Computed values

Task: estimate the PET-OMat-S (machine-learned potential) result for TbPt4Au (F-43m).
Answer: bulk modulus 173 GPa

Task: estimate the PET-OMAD-S+D3(BJ) (machine-learned potential) result for RbHg2AlTe4 (I222) (remark: doubtful: it relaxed to a cell whose proportions differ from the given one's by over 8%).
Answer: formation energy -0.35 eV/atom

Q: What does PET-OMat-S (machine-learned potential) give for Hf₆NiPt (Pm3̄)?
A: The shear modulus (Hill average) is 27.25 GPa, the Young's modulus (Hill average) is 76.15 GPa, the elastic constant C11 is 193.0 GPa, the elastic constant C12 is 88.52 GPa, the elastic constant C44 is 17.07 GPa and the Poisson's ratio (Hill average) is 0.397.

Q: What does DFT (r2SCAN) give for TlAgMnSnI₆ (R3)?
A: The volume is 38.1 Å³/atom.